harmonic transition-state theory on RPBE//rev-vdW-DF2 run on reaction Ru(dmbd)(CO)3* + O* → Ru(CH3C(CH)C(CH2)CH3)(CO)3* + OH* on Ru(0001) precovered with 7.5 O per nm², 1.59 nm² cell, dmbd: 2,3-dimethylbutadiene (remark: an adsorbed state may be short-lived; may be too fast, as any rise to the separated fragments isn't counted) finished: log10 k_fwd (s⁻¹ per site, unit coverages) at 200 °C = 2.8, log10 k_fwd (s⁻¹ per site, unit coverages) at 300 °C = 4.7, log10 k_fwd (s⁻¹ per site, unit coverages) at 400 °C = 6.1